1. orthorhombic K2SnO2 (P212121, orthorhombic): DFT (r2SCAN) volume 21.8 Å³ per atom
2. tetragonal NaAlC (P4/nmm, tetragonal): DFT (r2SCAN) volume 13.2 Å³ per atom
3. monoclinic Rb2Si3B2O10 (Cc, monoclinic): DFT (r2SCAN) volume 13.1 Å³ per atom
4. LaCI (C2/m): vdW-DF-cx volume 27.8 Å³ per atom